Calculated properties

formula; symmetry; case; method; remark; heat of formation [eV per atom]; expt.
HgS; P63mc; started as P63mc (form 2); PBEsol; -; -0.17; HgS (cinnabar (red), P3121): formation enthalpy = -13.9 kcal/mol
tetragonal O4SiW; P-421m, tetragonal; -; PBE; -; -2.07; -
rhombohedral BrPZn2; R-3m, rhombohedral; -; PBE; -; -0.27; -
hexagonal ordered NaGe0.5Sn0.5O2; P-6m2, hexagonal; -; r2SCAN; doubtful: it includes the strain energy of another functional's geometry; -1.40; -
monoclinic tantalum niobium oxide TaNbO5; P2/m, monoclinic; -; rSCAN; doubtful: it includes the strain energy of another functional's geometry; -2.93; -
monoclinic PdAg2Cu3Sn2 intermetallic; Pm, monoclinic; -; PET-MAD-S 1.6 (machine-learned potential); -; -0.01; -
tetragonal As2MnO4; P42/mbc, tetragonal; -; PBEsol; not the ground state; -1.27; -
monoclinic potassium lanthanum aluminum telluride K2LaAlTe4; C2/m, monoclinic; -; PBE; -; -1.03; -